Computed values

Pd<sub>3</sub>Fe<sub>5</sub>Mn<sub>2</sub> in P2/m; PBEsol+DMFT; largest local d moment surviving at long times in the paramagnet 2.574 Bohr magnetons; largest instantaneous d-electron local moment 2.781 Bohr magnetons
Ir<sub>3</sub>Ru<sub>2</sub>NiBa<sub>3</sub>As<sub>6</sub> in F222, (100) biaxial strain, ε = -1.2%; PBEsol+DMFT; largest local d moment surviving at long times in the paramagnet 0.113 Bohr magnetons; largest instantaneous d-electron local moment 1.462 Bohr magnetons; mass enhancement factor 1.075